Computed values

Si5S6 in C2/m, +0.8% uniaxial strain along [100]
functional: DFT (PBEsol)
volume: 17.0 Å³/atom

CsI6RbSn in P4_2/mmc
functional: LAK
volume: 45.6 Å³/atom

LaIr2Al2 in I4/mmm
functional: optB86b-vdW
remark: doubtful: it includes the strain energy of another functional's geometry
formation energy: -0.83 eV/atom

CuGeSbSe in R3m
functional: r2SCAN meta-GGA
density: 5.718 g/cm³
mean distance to the nearest neighbour: 2.444 Å
lattice constant a: 4.106 Å
lattice constant c: 20.11 Å
mean distance from the Sb site to its 4 nearest neighbours: 2.637 Å

Te4V2Zr in C2/m
functional: AM05
density of states within about 0.2 eV of the Fermi level: 0.890 states/eV per atom
largest spin moment on one atom: 1.684 μB

CO2 (carbon dioxide) in P4_2/mnm, pressurized to 1.5 GPa
functional: MVS
electron effective mass: 0.72 m_e

Cu4La3Pd4 in Immm
functional: r2SCAN meta-GGA
density of states within about 0.4 eV of the Fermi level: 0.427 states/eV per atom

Cl6GaSb in R-3
functional: HSE06 hybrid DFT
elastic constant C33: 59.16 GPa
elastic constant C44: 27.06 GPa
Poisson's ratio (Hill average): 0.204
longitudinal speed of sound in a polycrystal: 3.815 km/s
transverse speed of sound in a polycrystal: 2.327 km/s
elastic Debye temperature: 262.0 K

MnCoZn2 in I4/mmm, at 9 GPa
functional: mBEEF
magnetic moment: 1.20 μB/atom

TiBr2Cl in Amm2, +1% biaxial strain in the (100) plane, other dimensions held
functional: HSE06+D3
mean distance to the nearest neighbour: 2.466 Å
shortest distance from Br to its first shell of neighbours: 2.505 Å
longest distance from Br to its first shell of neighbours: 2.597 Å

CoAg in R-3m, +1.6% biaxial strain in the (0001) plane
functional: r2SCAN meta-GGA
mean in-plane stress, positive in tension: 4.997 GPa

MoS2Se2Ta, 2D slab, uniaxially strained by +2% along a shortest lattice vector
functional: WC
density of states within about 0.2 eV of the Fermi level: 0.510 states/eV per atom